Simulation summary

When Ti substituting for Si at the (101) twin boundary in C54 TiSi2 (1.24 solute atoms per nm², with a the shortest axis and c the longest) is calculated with RPBE (remark: not checked against measurements), the segregation energy from the same sort of site in bulk TiSi2 (negative if bound) at the most stable site is -0.60 eV.